Calculated properties

PBEsol + defect scattering theory run on NiSi2 (nickel silicide) (Fm-3m), Ge on Si's site near Si on Ni's site (remark: not checked against measurements; the real crystal may never be dilute in its defects) finished: dρ_0/dc (c → 0) = 15.2 μΩ cm per at.%
RPBE + defect scattering theory run on Al-Mo compound Al8Mo3 (C2/m), interstitial C atom adjacent to a vacant Al site (C_i–Va_Al), vacancy on the 4i Al site whose nearest neighbor is Al at 2.68 Å, cell with β = 101° (remark: not checked against measurements; only the initial slope, as a whole at.% may add far less; may not be converged with the cell's size) finished: isotropic average of the dilute-limit defect resistivity per at.% = 7130 μΩ cm per at.%
PBEsol + defect scattering theory run on Ir-Al compound IrAl (Pm-3m), N at a vacancy of Ir near Ir on Al's site (remark: not checked against measurements; spin-orbit coupling would change it) finished: dρ_0/dc (c → 0) = 111 μΩ cm per at.%
RPBE + defect scattering theory run on Ni-Al compound Ni2Al3 (P-3m1), O at a vacancy of Ni near Ni on Al's site, replacing one 1a Al atom (remark: not checked against measurements; it's magnetic in only some functionals) finished: isotropic average of the dilute-limit defect resistivity per at.% = 40.3 μΩ cm per at.%
RPBE + defect scattering theory run on Ru2Si (ruthenium silicide) (Pnma), oxygen displaced off-center from the ruthenium lattice site, the 4c Ru site whose nearest neighbor is Si at 2.44 Å (remark: not checked against measurements) finished: isotropic average of the dilute-limit defect resistivity per at.% = 56.4 μΩ cm per at.%
RPBE + defect scattering theory run on Al5Mo (R-3c), interstitial O next to a vacancy of Al, vacancy on the 18e Al site (remark: not checked against measurements) finished: isotropic average of the dilute-limit defect resistivity per at.% = 32.4 μΩ cm per at.%
RPBE + defect scattering theory run on Ti5Si3 (titanium silicide) (P6_3/mcm), C on Si's site near Si on Ti's site, replacing one 4d Ti atom (remark: not checked against measurements; only the initial slope, as a whole at.% may add far less; probably only metastable against splitting into two defects) finished: isotropic average of the dilute-limit defect resistivity per at.% = 113 μΩ cm per at.%
r2SCAN + defect scattering theory run on CoSi2 (cobalt silicide) (Fm-3m), added Ag atom, having taken the site of one Co, which it pushed off (remark: not checked against measurements; less reliable, as a host atom has left its site) finished: dρ_0/dc (c → 0) = 16.0 μΩ cm per at.%
PBEsol + defect scattering theory run on ZrAl (Cmcm), added Zr atom, having taken the site of one Al, which it pushed off (remark: not checked against measurements; less reliable, as a host atom has left its site; may depend on the cell's size; another form may be the real one) finished: isotropic average of the dilute-limit defect resistivity per at.% = 62.2 μΩ cm per at.%
LAK + defect scattering theory run on Al-Sc compound Al2Sc (Fd-3m), interstitial C atom adjacent to a vacant Sc site (C_i–Va_Sc) (remark: not checked against measurements; a host atom left its site as it relaxed; only metastable, as the same atoms are lower as a pair) finished: dρ_0/dc (c → 0) = 55.2 μΩ cm per at.%
RPBE + defect scattering theory run on Ni2Si (nickel silicide) (Pnma), interstitial O atom adjacent to a vacant Ni site (O_i–Va_Ni), vacancy on the 4c Ni site whose nearest neighbor is Si at 2.32 Å (remark: not checked against measurements) finished: isotropic average of the dilute-limit defect resistivity per at.% = 27.2 μΩ cm per at.%
r2SCAN + defect scattering theory run on Zr-Al compound Zr4Al3 (P6/mmm), interstitial N atom adjacent to a vacant Al site (N_i–Va_Al) (remark: not checked against measurements) finished: isotropic average of the dilute-limit defect resistivity per at.% = 44.4 μΩ cm per at.%, Δρ0,a/c in the dilute limit = 60.0 μΩ cm per at.%, specific residual resistivity along the c axis (dilute limit) = 13.2 μΩ cm per at.%
r2SCAN + defect scattering theory run on Hf2Si (hafnium silicide) (I4/mcm), C on Si's site near Si on Hf's site (remark: not checked against measurements) finished: isotropic average of the dilute-limit defect resistivity per at.% = 45.8 μΩ cm per at.%, Δρ0,a/c in the dilute limit = 57.4 μΩ cm per at.%, specific residual resistivity along the c axis (dilute limit) = 22.5 μΩ cm per at.%
LAK + defect scattering theory run on Os-Al compound OsAl (Pm-3m), interstitial C atom adjacent to a vacant Os site (C_i–Va_Os) (remark: not checked against measurements; spin-orbit coupling would change it) finished: dρ_0/dc (c → 0) = 12.1 μΩ cm per at.%
RPBE + defect scattering theory run on Al-Zr compound Al3Zr (I4/mmm), interstitial C atom adjacent to a vacant Al site (C_i–Va_Al), vacancy on the 4c Al site, D023 structure (remark: not checked against measurements) finished: isotropic average of the dilute-limit defect resistivity per at.% = 19.9 μΩ cm per at.%
RPBE + defect scattering theory run on LuSi (Cmcm), interstitial O next to a vacancy of Lu (remark: not checked against measurements; probably only metastable against splitting into two defects) finished: isotropic average of the dilute-limit defect resistivity per at.% = 65.5 μΩ cm per at.%
LAK + defect scattering theory run on TaSi2 (tantalum silicide) (P6_222), interstitial B atom adjacent to a vacant Ta site (B_i–Va_Ta), in a hole beside the vacant site (remark: not checked against measurements) finished: isotropic average of the dilute-limit defect resistivity per at.% = 74.3 μΩ cm per at.%
RPBE + defect scattering theory run on Cu-Al compound CuAl (C2/m), added Al atom, having taken the site of one Cu, which it pushed off, cell with β = 125° (remark: not checked against measurements; less reliable, as a host atom has left its site) finished: isotropic average of the dilute-limit defect resistivity per at.% = 6.57 μΩ cm per at.%
RPBE + defect scattering theory run on Al-Re compound Al6Re (Cmcm), interstitial C atom adjacent to a vacant Re site (C_i–Va_Re) (remark: not checked against measurements; only the initial slope, as a whole at.% may add far less; a host atom left its site as it relaxed; may depend on the cell's size) finished: isotropic average of the dilute-limit defect resistivity per at.% = 189 μΩ cm per at.%
PBEsol + defect scattering theory run on Cu2Al3 (P-3m1), C at a vacancy of Cu near Cu on Al's site, replacing one 2d Al atom (remark: not checked against measurements; may depend on the cell's size) finished: isotropic average of the dilute-limit defect resistivity per at.% = 36.0 μΩ cm per at.%
PBEsol + defect scattering theory run on Ag (Fm-3m), interstitial H atom adjacent to a vacancy (H_i–Va_Ag) finished: dρ_0/dc (c → 0) = 3.59 μΩ cm per at.%
RPBE + defect scattering theory run on HfSi (hafnium silicide) (Pnma), interstitial O atom adjacent to a vacant Hf site (O_i–Va_Hf) (remark: not checked against measurements; only the initial slope, as a whole at.% may add far less; spin-orbit coupling would change it) finished: isotropic average of the dilute-limit defect resistivity per at.% = 115 μΩ cm per at.%
r2SCAN + defect scattering theory run on Ta (Im-3m), interstitial O next to a vacancy of Ta finished: dρ_0/dc (c → 0) = 8.11 μΩ cm per at.%
r2SCAN + defect scattering theory run on RhSi (P213), interstitial Cl (remark: not checked against measurements; only the initial slope, as a whole at.% may add far less; may not be converged with the cell's size; less reliable, as a host atom has left its site; another form may be the real one) finished: dρ_0/dc (c → 0) = 632 μΩ cm per at.%